Computed values

Cu_Zr in baddeleyite (ZrO2) (charge -2, spin 1/2, about C1 symmetry, nucleus: Zr with 7 O at 2.01 to 2.31 Å, 3.6 Å from the atom with the most spin) was studied in PBEsol on HSE06 geometries (remark: not checked against measurements), where its quadrupole coupling eQVzz/h of ⁹¹Zr equals -30.0 MHz. Within DFT-HSE06, La_Hf in HfZrO4 [Pc] (polar orthorhombic phase, Hf and Zr in alternate (001) planes, charge 0, spin 1/2, about C1 symmetry, nucleus: Zr with 7 O at 2.05 to 2.23 Å, 3.18 Å from the atom with the most spin) (remark: a lower, rearranged state exists; the defect's images may have set the spin's place) is found to have a quadrupole coupling eQVzz/h of ⁹¹Zr of 18.2 MHz, a field-gradient asymmetry η of 0.60, a net spin on the atom (in its Voronoi cell) of -0.006 electrons, a net s spin on the atom (in its PAW sphere) of -0.001 electrons and a net d spin on the atom (in its PAW sphere) of -0.005 electrons.